compound & case & functional & remark & Hirshfeld spin population of Y, N↑ − N↓ [μ_B] & net spin moment [μ_B] \\
\hline
one Y atom on free-standing pristine monolayer 1T-PtSe2 & at the transition state for passing through & r2SCAN+rVV10 & the spin state depends on the k-mesh & 0.01 & 1 \\
one Y adatom on free-standing graphene containing a V3 triple vacancy & at the highest point of the minimum-energy path through the sheet & r2SCAN+rVV10 & the spin state depends on the k-mesh & 0.06 & 1 \\